| crystal | space group | system | method | result | lab value |
|---|---|---|---|---|---|
| L21 AlNi2V(110) surface | - | 6.1 Å thick layer | DFT (PBEsol) | computed energy band gap 0.00 eV | bulk AlNi2V (Heusler, Fm-3m): band gap = 0 eV (a metal, no gap) |
| Ta10W8CoRu | I4/mmm | - | DFT (PBEsol) | formation energy -0.13 eV/atom | - |